At the PBEsol on HSE06 geometries level, the complex formed by antisite carbon on the silicon sublattice and the silicon vacancy in 4H-SiC (4H polytype, charge -3, spin 1/2, on the hexagonal site of Si and the quasi-cubic site of Si, about Cs symmetry, nucleus: C with 4 Si at 1.87 to 1.91 Å, 2.91 Å from the atom with the most spin, mean of 2 alike) shows an isotropic ¹³C hyperfine coupling constant of 21.1 MHz, a dipolar ¹³C hyperfine coupling constant T (A∥ = a_iso + 2T) of 3.48 MHz and an atomic spin population (Voronoi partitioning) of 0.034 electrons.
At the r2SCAN on HSE06 geometries level, a vacancy of C next to a vacancy of C in C (space group Fd-3m) (charge 0, spin 1, about C2 symmetry, nucleus: C with 4 C at 1.53 to 1.55 Å, 2.43 Å from the atom with the most spin, mean of 6 alike) (remark: the ground state is unsure; may be spin-contaminated; in a test radical the isotropic part was over 25% off the all-electron value) shows an isotropic ¹³C hyperfine coupling constant of 15.6 MHz and a dipolar ¹³C hyperfine coupling constant T (A∥ = a_iso + 2T) of 2.19 MHz.